Cd2 Cu1 Ga1 Se4 in #121 by HSE06 + spin-orbit coupling → intrinsic σ/τ along the a axis at 900 K 0.0022 ×10¹⁸ per Ω m s, intrinsic electrical conductivity in the c direction divided by the relaxation time at 900 K 0.0021 ×10¹⁸ per Ω m s
Al2 Ir2 Mn2 Ta1 Zr1 in #115, 193Ir Mössbauer parameters by DFT (r2SCAN) → quadrupole splitting ΔE$_{Q}$ of Ir -0.20 mm/s, electric field gradient (EFG) V$_{zz}$ at iridium nuclei -1.31 ×10²¹ V/m², η of the EFG at Ir 0.29